r²SCAN predicts that Sr2GaSn6 [Amm2] has an interband contribution to ε_2 at 0.5 eV of 100, an interband contribution to ε_2 at 0.75 eV of 52, an interband contribution to ε_2 at 1 eV of 31, an interband contribution to ε_2 at 1.25 eV of 22, an interband contribution to ε_2 at 1.5 eV of 20 and an interband contribution to ε_2 at 2 eV of 21. r²SCAN gives LaScZn [P4/nmm] an interband contribution to ε_2 at 0.5 eV of 42, an interband contribution to ε_2 at 0.75 eV of 39, an interband contribution to ε_2 at 1 eV of 37, an interband contribution to ε_2 at 1.25 eV of 31, an interband contribution to ε_2 at 1.5 eV of 26 and an interband contribution to ε_2 at 2 eV of 21. r²SCAN+rVV10 gives Sr2AuTe [Cmcm] an interband contribution to ε_2 at 0.5 eV of 4.6, an interband contribution to ε_2 at 0.75 eV of 3.0, an interband contribution to ε_2 at 1 eV of 2.8, an interband contribution to ε_2 at 1.25 eV of 2.3, an interband contribution to ε_2 at 1.5 eV of 1.5 and an interband contribution to ε_2 at 2 eV of 2.2. r²SCAN+rVV10 predicts that Cs2Au3Sb4 [Fmmm] has an interband contribution to ε_2 at 3 eV of 13 and an interband contribution to ε_2 at 5 eV of 4.9. r²SCAN predicts that Nb4AlSnC2 [P-6m2] has an interband contribution to ε_2 at 0.5 eV of 44, an interband contribution to ε_2 at 0.75 eV of 38, an interband contribution to ε_2 at 1 eV of 40, an interband contribution to ε_2 at 1.25 eV of 27, an interband contribution to ε_2 at 1.5 eV of 17 and an interband contribution to ε_2 at 2 eV of 17. r²SCAN gives ScRhIn [P-62m] an interband contribution to ε_2 at 3 eV of 15 and an interband contribution to ε_2 at 5 eV of 7.4. r²SCAN gives Zr3Pt2AuAl3 [P-62m] an interband contribution to ε_2 at 0.5 eV of 47, an interband contribution to ε_2 at 0.75 eV of 31, an interband contribution to ε_2 at 1 eV of 31, an interband contribution to ε_2 at 1.25 eV of 33, an interband contribution to ε_2 at 1.5 eV of 34 and an interband contribution to ε_2 at 2 eV of 23. r²SCAN predicts that Ta2NbRu [P4/mmm] has an interband contribution to ε_2 at 0.5 eV of 68, an interband contribution to ε_2 at 0.75 eV of 61, an interband contribution to ε_2 at 1 eV of 41, an interband contribution to ε_2 at 1.25 eV of 33, an interband contribution to ε_2 at 1.5 eV of 33 and an interband contribution to ε_2 at 2 eV of 38. r²SCAN gives Ta2IrPd [P4/mmm] an interband contribution to ε_2 at 0.5 eV of 40, an interband contribution to ε_2 at 0.75 eV of 29, an interband contribution to ε_2 at 1 eV of 25, an interband contribution to ε_2 at 1.25 eV of 28, an interband contribution to ε_2 at 1.5 eV of 33 and an interband contribution to ε_2 at 2 eV of 22. r²SCAN+rVV10 gives LaYSbTe [R3m] an interband contribution to ε_2 at 3 eV of 8.0 and an interband contribution to ε_2 at 5 eV of 8.8. r²SCAN gives La2Pt4Ga5 [Fmmm] an interband contribution to ε_2 at 3 eV of 13 and an interband contribution to ε_2 at 5 eV of 8.9. r²SCAN gives SrPd3AgIn [P-6m2] an interband contribution to ε_2 at 0.5 eV of 40, an interband contribution to ε_2 at 0.75 eV of 20, an interband contribution to ε_2 at 1 eV of 19, an interband contribution to ε_2 at 1.25 eV of 23, an interband contribution to ε_2 at 1.5 eV of 18 and an interband contribution to ε_2 at 2 eV of 18. r²SCAN predicts that ZrIrGa [P-62m] has an interband contribution to ε_2 at 3 eV of 18 and an interband contribution to ε_2 at 5 eV of 13. r²SCAN predicts that LaInGe2 [P42mc] has an interband contribution to ε_2 at 3 eV of 21 and an interband contribution to ε_2 at 5 eV of 9.0. r²SCAN predicts that LaRh2P [Cmcm] has an interband contribution to ε_2 at 0.5 eV of 37, an interband contribution to ε_2 at 0.75 eV of 34, an interband contribution to ε_2 at 1 eV of 30, an interband contribution to ε_2 at 1.25 eV of 24, an interband contribution to ε_2 at 1.5 eV of 24 and an interband contribution to ε_2 at 2 eV of 16. r²SCAN gives Hf2AgAu [P4mm] an interband contribution to ε_2 at 0.5 eV of 6.1, an interband contribution to ε_2 at 0.75 eV of 5.4, an interband contribution to ε_2 at 1 eV of 12, an interband contribution to ε_2 at 1.25 eV of 23, an interband contribution to ε_2 at 1.5 eV of 20 and an interband contribution to ε_2 at 2 eV of 20.